Calculated properties

Formula; Symmetry; System; Method; Result
Y6TaO12; R-3, rhombohedral; -; r²SCAN; "least plasma energy over polarisations 0.53 eV; ratio of the second-greatest to the greatest of the three principal plasma energies 1; share of sunlight that a flat surface absorbs 88 %; transmittance of daylight through a film 200 nm thick 52 %; plasmonic quality −ε1/ε2 at 555 nm 0.00; reflectance at 555 nm 8 %"
KNb2S4; Imm2, orthorhombic; wavelength: 1240, thickness: 10; r²SCAN; "least plasma energy over polarisations 0.17 eV; ratio of the second-greatest to the greatest of the three principal plasma energies 0.97; width of the clear window above the lowest plasmon 1.23 eV; reflectance at 1240 nm 9 %; plasmonic quality −ε1/ε2 at 1240 nm 0.00; lightness L* 61"
tetragonal tungsten disilicide; I4/mmm, tetragonal; -; r²SCAN; "least plasma energy over polarisations 2.62 eV; ratio of the second-greatest to the greatest of the three principal plasma energies 0.89; share of sunlight that a flat surface absorbs 57 %; transmittance of daylight through a film 10 nm thick 26 %; plasmonic quality −ε1/ε2 at 633 nm 0.00; reflectance at 633 nm 44 %"
Mg3Bi2O; Cmcm, orthorhombic; -; r²SCAN+rVV10; "least plasma energy over polarisations 1.42 eV; ratio of the second-greatest to the greatest of the three principal plasma energies 0.71; share of sunlight that a flat surface absorbs 43 %; transmittance of daylight through a film 10 nm thick 52 %; plasmonic quality −ε1/ε2 at 633 nm 0.00; reflectance at 633 nm 58 %"
La2BiTe; I41/amd; -; r²SCAN+rVV10; "least plasma energy over polarisations 3.68 eV; ratio of the second-greatest to the greatest of the three principal plasma energies 1; share of sunlight that a flat surface absorbs 62 %; transmittance of daylight through a film 10 nm thick 47 %; plasmonic quality −ε1/ε2 at 1064 nm 0.00; reflectance at 1064 nm 15 %"
PbGe3; P-4m2; wavelength: 1000, thickness: 10; r²SCAN+rVV10; "least plasma energy over polarisations 1.70 eV; ratio of the second-greatest to the greatest of the three principal plasma energies 1; reflectance at 1000 nm 47 %; plasmonic quality −ε1/ε2 at 1000 nm 0.00; lightness L* 72; redness a* 1"
La2YC6; C2/m, monoclinic; -; r²SCAN; "least plasma energy over polarisations 5.23 eV; ratio of the second-greatest to the greatest of the three principal plasma energies 0.78; share of sunlight that a flat surface absorbs 24 %; transmittance of daylight through a film 10 nm thick 86 %; plasmonic quality −ε1/ε2 at 633 nm 4.89; reflectance at 633 nm 85 %"
Nb2Mn3Al; P63/mmc; wavelength: 633, thickness: 10; r²SCAN; "least plasma energy over polarisations 1.26 eV; ratio of the second-greatest to the greatest of the three principal plasma energies 0.75; reflectance at 633 nm 60 %; plasmonic quality −ε1/ε2 at 633 nm 0.01; lightness L* 80; redness a* 2"
Nb3Cr3N; Fd-3m; wavelength: 633, thickness: 10; PBEsol; "least plasma energy over polarisations 1.74 eV; ratio of the second-greatest to the greatest of the three principal plasma energies 1; reflectance at 633 nm 63 %; plasmonic quality −ε1/ε2 at 633 nm 0.00; lightness L* 83; redness a* 0.00"
TiPtZn2; Fm-3m, cubic; wavelength: 300, thickness: 10; PBEsol; "least plasma energy over polarisations 2.77 eV; ratio of the second-greatest to the greatest of the three principal plasma energies 1; reflectance at 300 nm 50 %; plasmonic quality −ε1/ε2 at 300 nm 0.0255; lightness L* 78; redness a* -4"
Y3IrGa3; Cmcm, orthorhombic; wavelength: 633, thickness: 10; r²SCAN; "least plasma energy over polarisations 2.09 eV; ratio of the second-greatest to the greatest of the three principal plasma energies 0.69; reflectance at 633 nm 53 %; plasmonic quality −ε1/ε2 at 633 nm 0.20; lightness L* 75; redness a* 2"
LiMg3Ga3; Cmcm, orthorhombic; wavelength: 633, thickness: 10; r²SCAN; "least plasma energy over polarisations 4.87 eV; ratio of the second-greatest to the greatest of the three principal plasma energies 0.72; reflectance at 633 nm 63 %; plasmonic quality −ε1/ε2 at 633 nm 0.45; lightness L* 84; redness a* 1"
Ba6Bi3O2; I4/mmm, tetragonal; -; r²SCAN+rVV10; "least plasma energy over polarisations 0.27 eV; ratio of the second-greatest to the greatest of the three principal plasma energies 1; share of sunlight that a flat surface absorbs 74 %; transmittance of daylight through a film 200 nm thick 4 %; plasmonic quality −ε1/ε2 at 555 nm 0.00; reflectance at 555 nm 26 %"
HfTaPt6; P63/mmc; wavelength: 555, thickness: 200; PBEsol; "least plasma energy over polarisations 2.05 eV; ratio of the second-greatest to the greatest of the three principal plasma energies 1; reflectance at 555 nm 52 %; plasmonic quality −ε1/ε2 at 555 nm 0.00; lightness L* 77.5; redness a* 1"
Sr3Ta2O7; I4/mmm, tetragonal; -; r²SCAN; "least plasma energy over polarisations 0.95 eV; ratio of the second-greatest to the greatest of the three principal plasma energies 1; share of sunlight that a flat surface absorbs 46 %; transmittance of daylight through a film 10 nm thick 94 %; plasmonic quality −ε1/ε2 at 633 nm 1.83; reflectance at 633 nm 66 %"
LiMgPtGe; F-43m, cubic; wavelength: 633, thickness: 10; PBEsol; "least plasma energy over polarisations 6.27 eV; ratio of the second-greatest to the greatest of the three principal plasma energies 1; width of the clear window above the lowest plasmon 0.00 eV; reflectance at 633 nm 22 %; plasmonic quality −ε1/ε2 at 633 nm 0.00; lightness L* 58"
Sc3AsTe2; C2/m, monoclinic; wavelength: 555, thickness: 200; PBEsol; "least plasma energy over polarisations 2.69 eV; ratio of the second-greatest to the greatest of the three principal plasma energies 0.96; reflectance at 555 nm 33 %; plasmonic quality −ε1/ε2 at 555 nm 0.00; lightness L* 63.9; redness a* 2"
LiCu2Ge; Fm-3m; wavelength: 633, thickness: 10; PBEsol; "least plasma energy over polarisations 7.66 eV; ratio of the second-greatest to the greatest of the three principal plasma energies 1; width of the clear window above the lowest plasmon 0.00 eV; reflectance at 633 nm 31 %; plasmonic quality −ε1/ε2 at 633 nm 0.42; lightness L* 61"
Sr2FeO4; I4/mmm; -; r²SCAN; "least plasma energy over polarisations 0.65 eV; ratio of the second-greatest to the greatest of the three principal plasma energies 1; share of sunlight that a flat surface absorbs 67 %; transmittance of daylight through a film 10 nm thick 69 %; plasmonic quality −ε1/ε2 at 633 nm 0.00; reflectance at 633 nm 15 %"
La3Bi2Te; Immm, orthorhombic; -; r²SCAN; "least plasma energy over polarisations 3.20 eV; ratio of the second-greatest to the greatest of the three principal plasma energies 0.99; share of sunlight that a flat surface absorbs 64 %; transmittance of daylight through a film 200 nm thick 0.00 %; plasmonic quality −ε1/ε2 at 555 nm 0.00; reflectance at 555 nm 35 %"
platinum digermanide; Pnnm, orthorhombic; wavelength: 633, thickness: 10; r²SCAN; "least plasma energy over polarisations 3.74 eV; ratio of the second-greatest to the greatest of the three principal plasma energies 0.75; reflectance at 633 nm 40 %; plasmonic quality −ε1/ε2 at 633 nm 0.00; lightness L* 71; redness a* 0.00"
Sc2HCl2; P-3m1, trigonal; -; r²SCAN; "least plasma energy over polarisations 0.78 eV; ratio of the second-greatest to the greatest of the three principal plasma energies 1; share of sunlight that a flat surface absorbs 67 %; transmittance of daylight through a film 10 nm thick 58 %; plasmonic quality −ε1/ε2 at 633 nm 0.00; reflectance at 633 nm 38 %"
Cs2Li2As; I4/mmm, tetragonal; -; r²SCAN; "least plasma energy over polarisations 0.50 eV; ratio of the second-greatest to the greatest of the three principal plasma energies 1; share of sunlight that a flat surface absorbs 79 %; transmittance of daylight through a film 10 nm thick 81 %; plasmonic quality −ε1/ε2 at 633 nm 0.00; reflectance at 633 nm 17 %"
211 MAX phase chromium aluminum carbide; -; wavelength: 633, thickness: 10; PBEsol; "least plasma energy over polarisations 2.50 eV; ratio of the second-greatest to the greatest of the three principal plasma energies 1; reflectance at 633 nm 40 %; plasmonic quality −ε1/ε2 at 633 nm 0.00; lightness L* 73; redness a* -5"